DFT results

| formula | system | functional | remark | cumulative average reaction energy up to this coverage, starting from zero [eV] | interval-averaged reaction energy (coverage from 2.9/nm² to the current coverage) [eV] |
|---|---|---|---|---|---|
| Ge(110) bearing one H per top Ge atom, following adsorption of 4.4 HCl per nm² | reaction HCl(g) → HCl(surface, split or whole), periodic surface cell, 1.36 nm² in area | RPBE//r²SCAN+rVV10 | r2SCAN+rVV10 missed its lab check on metals; a rebuilt layer, which a real surface needn't reach | 0.09 | 0.04 |